Computed values

Compound, Method, Distance to the closest Ir atom at the transition state for the easiest surface hop [Å], "Saddle-point height over the outermost atom of the clean surface, lowest-energy hopping path [Å]", Bader charge at the transition state of the lowest-barrier hop [e], Unsigned Hirshfeld spin moment of the adatom in the transition state for the easiest hop [μ_B]
Os/Ir(100) (single adatom), r2SCAN+rVV10, 2.32, 1.83, 0.18, 1.95